r²SCAN run on baddeleyite-type hafnium oxide, Nb–Sn complex (Nb_Hf–Sn_Hf), lowest-energy configuration for each charge state (remark: the supercell may bias an open shell's anisotropy; not checked against measurements) finished: lowest diagonal component of the elastic dipole tensor in its principal axes, for charge state -2 and a Fermi level at the valence band edge (positive if it swells the crystal) = 11.6 eV, elastic dipole tensor, middle principal component, q = -2, EF at VBM, positive if the defect expands the lattice = 14.4 eV, largest principal value of the elastic dipole tensor in charge state -2 with the Fermi level at the VBM (positive for lattice expansion) = 23.9 eV